Simulation summary

single Bi atom adsorbed on Mo(211) | r2SCAN+rVV10 (remark: the slab's magnetism may be an artefact) | shortest distance to an Mo atom at the most stable adsorption site 2.88 Å | z_ad − z_top(clean) at the lowest-energy site 1.60 Å | Bader charge at the most stable site -0.43 e | abs(m_s) of the adatom from Hirshfeld partitioning, lowest-energy adsorption site 0.00 Bohr magnetons